## bond-breaking step that turns adsorbed AlH(CH3)Cl into adsorbed AlH(CH3) plus chlorine adatom on Al/Ru-terminated RuAl(110)
RPBE//rev-vdW-DF2 results
activation energy (Ea) relative to the adsorbed reactant state: 0.13 eV
Ea,app (from the gas-phase reactant): -1.98 eV

## zinc-blende CdTe (space group F-43m, cubic), V_Te–V_Te center, most favourable atomic arrangement for each defect charge
DD-r²SCAN results
remark: not checked against measurements
(0/2+) defect level above the top of the valence band: 1.13 eV
pressure coefficient of the (+2/0) transition level relative to the valence band maximum: -186 meV/GPa
d[EC − ε(+2/0)]/dP: 270 meV/GPa

## HCl adsorbed on the mixed aluminum/iridium-terminated (110) face of IrAl already covered with 7.8 chlorine atoms per square nanometer, periodic surface cell of 1.02 square nanometres
r²SCAN+rVV10//rev-vdW-DF2 results
remark: the same calculation in rev-vdW-DF2 missed its lab check on clean surfaces
adsorbate binding energy (negative = attractive): -0.17 eV
E_ads − E_ads(clean surface), positive if weaker: 0.11 eV

## wurtzite GaN (space group P63mc, hexagonal), Au_i, charge 0, spin 1/2, about C1 symmetry, nucleus: Ga with 4 N at 1.93 to 1.95 Å, 4.92 Å from the atom with the most spin
DD-PBE0 on HSE06 geometries results
⁶⁹Ga quadrupolar coupling constant CQ: 2.72 MHz
local spin population from Voronoi analysis: 0.011 electrons

## hexagonal La2O3, H_i–Si_La center, charge +1, spin 1/2, about C1 symmetry, nucleus: La with 7 O at 2.32 to 2.86 Å, 3.79 Å from the atom with the most spin
DD-PBE0 on HSE06 geometries results
remark: this charge is never the stable one; probably depends on the cell's size
local spin population from Voronoi analysis: 0.122 electrons

## Ga_Si near the Si3N4/GaN polar-face interfaces, 5.0 Å into the amorphous Si3N4 from interface 2, the N face, (000-1), of GaN against Si3N4, at a site bonded to 4 N
HSE06 hybrid DFT results
remark: one site in one model; this method missed its lab check
(0/-1) charge transition level above the VBM of GaN: 2.15 eV
EC − Et (0/-1, GaN): 1.06 eV
thermodynamic transition level ε(0/-1) relative to the valence band maximum of amorphous Si3N4: 1.73 eV
Ec − E(0/-1), amorphous Si3N4: 2.72 eV

## clean Rh(111), C atom (bonded to O and 3 C) of intact adsorbed tBuOH, coverage = 1.01/nm2
r²SCAN ΔSCF on r²SCAN+rVV10 geometries results
remark: not checked against measurements
core-level C 1s binding-energy shift (relative to C bonded to O and 3 C in gaseous tBuOH, after adding the adsorbate-free surface's work function): -0.36 eV
initial-state part of the C 1s shift (relative to C bonded to O and 3 C in gaseous tBuOH, after adding the adsorbate-free surface's work function): 1.68 eV
final-state (screening) part of the C 1s shift (relative to C bonded to O and 3 C in gaseous tBuOH, after adding the adsorbate-free surface's work function): -2.04 eV

## 2H-AlN, Tc_Al, charge -1, spin 5/2, about C3v symmetry, nucleus: Al with 4 N at 1.85 to 1.90 Å, 3.07 Å from the atom with the most spin, mean of 3 alike
PBEsol on HSE06 geometries results
²⁷Al quadrupolar coupling constant: -3.63 MHz
local spin population from Voronoi analysis: 0.028 electrons

## niobium interstitial in amorphous Si3N4, in the 0 charge state, mean over the most stable site of each cell
PBEsol on r²SCAN geometries results
remark: not checked against measurements; a learned potential made the glass; the guest binds to a flaw of the glass in some cells
E_sol (ref. bulk Nb): 1.43 eV
solution energy relative to a free Nb atom: -6.28 eV

## reaction Ir(MeCp)(cod)* → Ir(cyclo[C(CH2)CHCHCHCH])(cod)* + H* on Ir(111) precovered with 7.4 O per nm², 1.61 nm² cell, cod: 1,5-cyclooctadiene
harmonic transition-state theory on optB88-vdW//rev-vdW-DF2 results
remark: the same calculation in rev-vdW-DF2 missed its lab check on clean surfaces' barriers; includes a transfer of charge that depends on the cell, and is probably overstated; may be too fast, as any rise to the separated fragments isn't counted
decadic logarithm of the forward rate coefficient in s⁻¹ at 200 °C: -0.1
decadic logarithm of the forward rate coefficient in s⁻¹ at 300 °C: 1.9
decadic logarithm of the forward rate coefficient in s⁻¹ at 400 °C: 3.4

## porous OSG (SiCOH) with CH3/Si = 2/3 (Si27C18O45H54 cell), reaction Si-CH3 + HBr → Si-Br + CH4 of one molecule with one Si-CH3 bond, one bond selected for low ETS, r = 1.84 Å, θ(Si–C–X) = 111°/111°/112°, nearest neighbors of attacked Si: 3 O and 1 C, of leaving C: 3 H and 1 Si
rev-vdW-DF2 on r²SCAN+rVV10 geometries results
remark: the same calculation in r2SCAN+rVV10 missed its lab check on reaction energies; the glass is a bond-switching model
final-state energy relative to the free reactant molecule and pristine glass (by-product in the gas phase, negative if exoergic): -0.98 eV

## clean Mo(110), N atom (bonded to C and Mo, and to Mo of the surface; one of 2 alike) of intact adsorbed Mo(NtBu)2(NMe2)2, coverage = 0.65/nm2
r²SCAN+rVV10 results
remark: at best metastable, as a reacted form is lower
bond distance R(N–C): 1.48 Å
bond distance R(N–Mo): 2.07 Å
nitrogen–molybdenum bond distance to the surface: 1.97 Å
height relative to the topmost heavy atom of the surface before adsorption: 2.3 Å

## the reaction Al(CH3CH(CH2)CH3)2I* → Al(CH3CH(CH2)CH3)I* + CH3CH(CH2)CH3* on Al/Cu-terminated θ-CuAl2(101)
harmonic transition-state theory on optB88-vdW//rev-vdW-DF2 results
remark: the same calculation in rev-vdW-DF2 missed its lab check on barriers
decadic logarithm of the forward rate coefficient in s⁻¹ at 200 °C: 9.9
decadic logarithm of the forward rate coefficient in s⁻¹ at 300 °C: 10.3
decadic logarithm of the forward rate coefficient in s⁻¹ at 400 °C: 10.6
lg(k_rev/s⁻¹) at 300 °C, site-normalised, unit coverages: 8.0
log10 of the reaction probability per incident gas molecule at 300 °C: 0.0

## SiO2/Si(110) interface, Si atom (bonded to 1 H at 1.59 Å and 3 Si at 2.32 to 2.34 Å; bonded to the added H; 6.4 Å into the Si from the interface) at interstitial H (charge +1; 7.8 Å into the Si from the interface) in a stack
HSE06 ΔSCF results
remark: atoms' shifts narrowly missed their lab check; one small model of the interface; the frozen core made Si's shifts 12% too large in test molecules
Si 2p chemical shift relative to the same atom in the absence of the defect: 1.10 eV

## HfO2 (space group Pca21, orthorhombic), Mg_Hf–C_O center, charge +1, spin 1/2, on the O site with 3 Hf at a mean 2.10 Å, about C1 symmetry, nucleus: O with 1 C at 1.41 Å, 2 Hf at 2.16 to 2.32 Å and 1 Mg at 2.34 Å, 1.41 Å from the atom with the most spin
PBEsol on HSE06 geometries results
remark: the electron may be partly the host's own
Fermi contact hyperfine coupling a_iso of ¹⁷O: -5.19 MHz
electron–nuclear dipolar coupling constant T for ¹⁷O (A∥ = A_iso + 2T): -13.6 MHz
¹⁷O quadrupole coupling constant: -7.19 MHz
local spin population from Voronoi analysis: 0.084 electrons

## zinc-blende SiGe (space group F-43m), C on Si's site next to a vacancy of Si, an ordered alloy, charge -1, Cs symmetry, local vibrational mode: the highest of 3
HSE06 at r²SCAN's lattice results
remark: the ground state's spin is unsure; the cell may be too small
harmonic mode frequency ω (64-site supercell, Brillouin zone sampled at one point): 547 1/cm

## HfO2/Si(001) interface, added F atom (bonded to 1 Si at 1.61 Å; 0.9 Å into the amorphous HfO2 from the interface) at a Si dangling bond (backed by three Si) with added F (charge 0; 0.1 Å into the amorphous HfO2 from the interface) in a stack
r²SCAN ΔSCF on HSE06 geometries results
remark: atoms' shifts narrowly missed their lab check; one small model of the interface
F 1s BE (vs. Si VBM, calibrated to one measured peak): 685.28 eV

## 2H-CdSe (P6₃mc) with I substituting for 1.39% of the Se, 2.4×10²⁰ cm⁻³, periodic doping, neutral charge state, lattice vectors held at pristine r2SCAN+rVV10 values, SOC off
TASK on r²SCAN geometries results
remark: not checked against measurements
energy shift upon doping of the lowest component of the split valence band maximum: -0.250 eV
spectral weight of the lowest VBM-derived level: 8 %
energy of the second-lowest VBM-derived level in the doped crystal relative to the undoped VBM: 0.003 eV
share of the valence-band-edge spectral weight in the second-lowest split level: 91 %

## gaseous Zr(OMe)3(SMe), name: (methanethiolato)trimethoxozirconium
binary-encounter-Bethe (BEB) theory on G0W0 levels//ωB97X-D3(BJ) results
remark: not checked against measurements
total electron-impact ionization cross section at 10 eV: 0.449 Å²
total electron-impact ionization cross section at 12 eV: 1.86 Å²
total electron-impact ionization cross section at 15 eV: 4.65 Å²
total electron-impact ionization cross section at 20 eV: 10.5 Å²
total electron-impact ionization cross section at 30 eV: 18.7 Å²
total electron-impact ionization cross section at 50 eV: 25.4 Å²

## Si(111), with one H on each top Si atom, etch step (*Si)2SiI2 → the surface without it + SiI2(g) (SiI2 leaving; once the site has reacted with 1 HI), 1.15 nm² cell
HSE06-D3(BJ)//r²SCAN+rVV10 results
remark: its k-points omit Γ, so the gap may be too wide
calculated band gap of the thin slab before the reaction step, including surface states: 1.89 eV
highest occupied orbital energy of the initial slab on the absolute vacuum scale: -5.61 eV
E_LUMO (slab, before reaction, vs. vacuum): -3.72 eV
calculated E_LUMO − E_HOMO of the reacted thin slab (surface states counted, any gas product removed): 1.08 eV
highest occupied energy level of the slab relative to vacuum after the reaction step and removal of any gaseous product: -5.20 eV
bottom of the slab's unoccupied states relative to vacuum at the end of the step, with any evolved gas removed: -4.11 eV

## bare rutile SnO2(110), ordered monolayer of the alcohol C12H26O (R-OH → RO* + H*, R = dodecyl, H* on a surface anion), 3.11 molecules per nm², 2 per cell
rev-vdW-DF2 results
remark: not checked against measurements; sensitive to the slab's thickness
energy change per molecule on reaction of the gas with the uncoated surface (negative if energy is released): -2.61 eV
ΔE_rxn per unit area (vs uncoated surface + gas, negative if exothermic): -8.1 eV/nm²

## alpha-SnO (space group P4/nmm), vanadium (V, which isn't a vacancy) on Sn's site, with the pure elements as reservoirs
HSE06 hybrid DFT results
remark: an unsure finite-size correction; a hybrid suits this metal reservoir poorly; not checked against measurements
ΔEf(q = +1) with the Fermi energy at the VBM: -1.61 eV

## amorphous Ga-Zn oxide (Ga:Zn = 2:1), O atom (bonded to 2 Ga and 1 Zn; 2.62 Å from the defect) at an O vacancy holding one H (charge -1; as H on metal; the missing O was bonded to 3 Ga; nearest metals Ga at 1.2 Å, Ga at 1.8 Å, Ga at 2.8 Å, Ga at 2.9 Å and Zn at 3.5 Å)
HSE06 on r²SCAN geometries results
remark: such values missed their lab check; a learned potential made the glass; metals trap two of the electrons
nuclear quadrupole coupling constant C_Q of ¹⁷O: 5.49 MHz

## amorphous Ta2O5 network, reaction Ta-O + CH3OH → Ta-OCH3 + H-O of one molecule with one Ta-O bond, for one representative 1.84 Å Ta–O bond, attacked Ta coordinated by 6 O, leaving O by 2 Ta, Ta–O–Ta angle 145°
transition-state theory on r²SCAN+rVV10 results
remark: not checked against measurements; a learned potential made the glass; other bonds change too; the search is unsure in glasses with a metal; includes the molecule's move from another atom, where it may react more easily; rough, as the saddle's unstable mode wasn't resolved; the attacked bond doesn't fully break; a higher saddle may lie on the way; the search may have missed a lower form; no tunnelling or back reaction
log10(k/s⁻¹) at 400 °C, with the molecule already next to the bond: 2.3
log10(k/s⁻¹) at 900 °C, with the molecule already next to the bond: 6.6

## beta-Si3N4, Ag_i, charge -2, spin 1/2, about Cs symmetry, nucleus: Ag with 6 N at 2.55 to 2.89 Å and 5 Si at 2.63 to 2.92 Å, part of the defect, 2.7 Å from the atom with the most spin
DD-PBE0 on HSE06 geometries results
remark: this charge is never the stable one
local spin population from Voronoi analysis: 0.152 electrons

## non-crystalline In–Ga–Zn oxide with [In]:[Ga]:[Zn] = 1:1:4, hydroxyl's O at interstitial H (charge -1; with two electrons trapped on metals)
r2SCAN meta-GGA results
remark: such values missed their lab check; a learned potential made the glass; most sites may ionize in a larger cell; some sites aren't minima in HSE06; some sites include a lasting rearrangement of the glass; most sites are probably less stable than at charge +1
26-site mean of the magnitude of C_Q = eQV_zz/h for O-17: 5.31 MHz
smallest magnitude of C_Q = e²qQ/h for ¹⁷O among 26 sites: 2.62 MHz
greatest magnitude of C_Q = e²qQ/h for ¹⁷O among 26 sites: 7.74 MHz
1σ variation over 26 sites in the unsigned ¹⁷O NMR quadrupolar coupling C_Q: 1.24 MHz
site-averaged magnitude of C_Q for ¹⁷O coordinated to 1 Ga and 2 Zn (5 sites): 5.24 MHz
site-averaged magnitude of C_Q for ¹⁷O coordinated to 1 In and 1 Zn (3 sites): 6.12 MHz

## decomposition of adsorbed Si(CH3)3(OC(CH3)(CHC(CH3)(O))) to adsorbed acetylacetonate and adsorbed Si(CH3)3 on Ni(111), acac: acetylacetonate
RPBE//rev-vdW-DF2 results
remark: the reactant is unbound in this method, so this means little
activation energy (Ea) relative to the adsorbed reactant state: 1.45 eV

## amorphous InGaZnO4 with a surface OH density of 6.9 nm⁻², band of the O-H stretch of weakly hydrogen-bonded OH bonded to Ga (one mode per cell) at the reacting site before the step O-H* + SiMe3(NMe2) → O-SiMe3* + HNMe2, slab model with a cell area of 1.2 nm²
DFT (PBEsol) results
remark: not checked against measurements; one small patch, and a learned potential made the glass; rough, from few k-points
sum of the two in-plane components of the infrared intensity per cell: 410 km/mol

## clean Pd(111), ordered monolayer of the thiol C6H6S (R-SH → RS* + ½ H2, R = phenyl)
r²SCAN+rVV10 on rev-vdW-DF2 geometries results
remark: not checked against measurements; r2SCAN+rVV10's magnetism here may be an artefact; a small difference, which magnifies errors
reaction energy per additional molecule as coverage goes from 3.81 to 4.36 nm⁻² (negative if favourable): -1.2 eV
reaction energy per additional molecule as coverage goes from 4.36 to 5.09 nm⁻² (negative if favourable): -1.3 eV

## non-crystalline In–Ga–Zn oxide with [In]:[Ga]:[Zn] = 1:1:2, H atom (of a hydroxyl; nearest O at 0.986 and 1.67 Å; its O has Zn at 2.00 Å (which has 4 O), Zn at 2.03 Å (4 O), Zn at 2.11 Å (4 O)) at interstitial H (charge -1; as a hydroxyl; nearest metals Zn at 2.4 Å, Zn at 2.5 Å, Zn at 2.5 Å, Ga at 2.5 Å and Zn at 2.9 Å)
HSE06 on r²SCAN geometries results
remark: such values missed their lab check, which had only other elements; a learned potential made the glass; it may ionize in a larger cell; metals trap two of the electrons, and in HSE06 such forms are almost never as stable as charge +1
²H quadrupolar coupling constant (C_Q): 0.224 MHz
electric-field-gradient (EFG) asymmetry η: 0.04

## non-crystalline In–Ga–Zn oxide with [In]:[Ga]:[Zn] = 5:1:6, O atom (bonded to 2 In and 1 Zn at 1.94 to 2.15 Å), undefected host, quenched structure no. 7
r²SCAN with semicore states results
remark: such values missed their lab check; a learned potential made the glass
nuclear quadrupole coupling constant C_Q of ¹⁷O: 4.55 MHz

## non-crystalline In–Ga–Zn oxide with [In]:[Ga]:[Zn] = 3:1:1, nearest metal to an H on metal at interstitial H (charge -1)
LAK ΔSCF on r²SCAN geometries results
remark: not checked against measurements; a learned potential made the glass; some sites include a lasting rearrangement of the glass; most sites probably have a lower form
Zn 2p binding energy shift scatter (1σ, 11 sites where the selected atom is Zn): 0.17 eV